| formula | case | theory | remark | initial-state oxygen 1s core-electron binding energy minus its mean value in the film without defects [eV] | initial-state ΔBE(O 1s) vs. the same atom without the defect [eV] |
|---|---|---|---|---|---|
| a-InGaZnO₄ (cooling rate 270 K/ps) | O atom (bonded to 3 In and 1 Zn; to 2 In and 2 Zn without the defect; 2.66 Å from the defect) at interstitial H (charge -1; as H on metal; nearest metals Zn at 1.7 Å, In at 1.8 Å, Zn at 2.9 Å, Ga at 3.2 Å and In at 3.4 Å) | r2SCAN | not checked against measurements; a learned potential made the glass; usually not the lowest form at this charge; includes a lasting rearrangement of the glass; without the cell's charged background, about 0.2 eV higher per unit of positive charge; with the core hole its sign may differ | -0.41 | -0.78 |